Simulation summary

We ran DFT (r2SCAN) on Zr4GaC2P in P-6m2 and found that its electronic density of states near the Fermi level (within about 0.4 eV) is 0.358 states/eV per atom. When a Pb-on-Si substitution (4-fold site) in Ca2Ni4AlSi3 in C222, No. 21 (1-in-9 replacement) is calculated with DFT (PBEsol), the electronic density of states near the Fermi level (within about 0.4 eV) is 0.615 states/eV per atom. We ran DFT (PBEsol) on a neutral Ti vacancy (site 1 of 3) in Ti5O in C2/c (36-atom cell) and found that its electronic density of states near the Fermi level (within about 0.4 eV) is 0.934 states/eV per atom. We ran DFT (PBEsol) on Mg6Pd2Zn in P-3m1, No. 164 and found that its electronic density of states near the Fermi level (within about 0.4 eV) is 0.301 states/eV per atom. We ran DFT (r2SCAN) on a Ga-on-Si substitution in Cr3Si-type Nb3Si (1-in-8 replacement) and found that its electronic density of states near the Fermi level (within about 0.4 eV) is 1.026 states/eV per atom. We ran DFT (PBEsol) on LaYAgZn in P4mm, No. 99 and found that its electronic density of states near the Fermi level (within about 0.4 eV) is 0.929 states/eV per atom. We ran DFT (r2SCAN) on Ru3Co2Al5 in P2/m and found that its electronic density of states near the Fermi level (within about 0.4 eV) is 0.616 states/eV per atom. When a Cr-on-W substitution in C14 Be2W (1-in-12 replacement) is calculated with revTPSS, the electronic density of states near the Fermi level (within about 0.4 eV) is 0.256 states/eV per atom.